Computed values

monoclinic Mo1 Nb1 Se6 W1 (No. 8) | rVV10 | computed VBM–CBM gap 0.00 eV
rhombohedral Ag1 Au3 Ga4 O8 (No. 166) | PBE0+SOC | computed VBM–CBM gap 1.85 eV
tetragonal Cd3 Ga4 Pt1 Sr2 (No. 115) | WC | computed VBM–CBM gap 0.00 eV
monoclinic Ga3 La1 Zn1 (001) (No. 11), 11.4 Å film | HISS | computed VBM–CBM gap 0.00 eV